Computed values

With r²SCAN, we obtain for AgRhS2 (silver rhodium sulfide) (#160) a formation energy per atom of -0.4 eV/atom. Calculations on CuInSiS4 (#82) with HSE yield a formation energy per atom of -0.7 eV/atom. With r2SCAN+rVV10, we obtain for Ca2LaIr intermetallic (#62) a formation energy per atom of -0.4 eV/atom. Calculations on GdNiO2 (C2/m) with r2SCAN+U yield a formation energy per atom of -2.4 eV/atom. Calculations on Ca7HgIn16O32 (calcium mercury indium oxide) (#215) (NM calculation) with r2SCANh yield a formation energy per atom of -2.1 eV/atom. Calculations on Ga24ZrGe5O48 (#10) with r2SCANh yield a formation energy per atom of -2.1 eV/atom. Calculations on Ca13Rh2 intermetallic (#2) with r2SCAN+rVV10 yield a formation energy per atom of -0.1 eV/atom. When Au5Sn (R32) is measured, the formation enthalpy is -34.8 kJ/mol (ζ′, hcp). With r²SCAN, we obtain for Au5Sn intermetallic (#155) a formation energy per atom of 0.0 eV/atom.